Computed values

With harmonic transition-state theory on rev-vdW-DF2, we obtain for the reaction Ru(C2H5)Cp(CO)2* → Ru(C2H5)Cp(CO)* + CO* on Ru(0001) precovered with 1.3 (Cp) per nm² (slab cell with a surface area of 1.59 nm²) (remark: this method missed its lab check on clean surfaces' barriers; may be too fast, as any rise to the separated fragments isn't counted) a base-10 logarithm of the forward reaction rate constant in s⁻¹ at 200 °C of 12.5, a base-10 logarithm of the forward reaction rate constant in s⁻¹ at 300 °C of 12.6, a base-10 logarithm of the forward reaction rate constant in s⁻¹ at 400 °C of 12.6 and a log10 γ (reaction probability per gas-phase collision with the surface, no blocking by the layer, 300 °C) of 0.0.

With harmonic transition-state theory on r2SCAN+rVV10//rev-vdW-DF2, we obtain for CH3NCH2* + O* -> CH3NCH* + OH* on Mo (321) (remark: the same calculation in rev-vdW-DF2 missed its lab check on barriers) a log10 of the forward rate coefficient in s⁻¹ per surface site at 200 °C, for unit coverages of the reactants of -1.4, a log10 of the forward rate coefficient in s⁻¹ per surface site at 300 °C, for unit coverages of the reactants of 1.1, a log10 of the forward rate coefficient in s⁻¹ per surface site at 400 °C, for unit coverages of the reactants of 2.8 and a log10 of the reverse rate constant in s⁻¹ at 300 °C, per site at unit coverages of 3.0.

Calculations on Rh(cyclo-CH2CHCHCHCHCH)* → Rh* + cyclo-CH2CHCHCHCHCH* on Rh(111) with harmonic transition-state theory on rev-vdW-DF2 (remark: this method missed its lab check on barriers; DFT didn't follow the whole path) yield a base-10 logarithm of the forward reaction rate constant in s⁻¹ at 200 °C of 4.4, a base-10 logarithm of the forward reaction rate constant in s⁻¹ at 300 °C of 5.8, a base-10 logarithm of the forward reaction rate constant in s⁻¹ at 400 °C of 6.9 and a log10 of the reverse rate constant in s⁻¹ at 300 °C, per site at unit coverages of 5.5.

With harmonic transition-state theory on r2SCAN+rVV10//rev-vdW-DF2, we obtain for CCHCHCHCHC* → CCHCHCHCC* + H* on Ir(111) precovered with 5.8 O/nm² (slab cell with a surface area of 1.03 nm²) (remark: the same calculation in rev-vdW-DF2 missed its lab check on clean surfaces' barriers; the barrier may be too high, as the path starts above the reactants' lowest state) a base-10 logarithm of the forward reaction rate constant in s⁻¹ at 200 °C of -3.6, a base-10 logarithm of the forward reaction rate constant in s⁻¹ at 300 °C of -0.7, a base-10 logarithm of the forward reaction rate constant in s⁻¹ at 400 °C of 1.3 and a log10 of the reverse rate constant in s⁻¹ at 300 °C, per site at unit coverages of 1.0.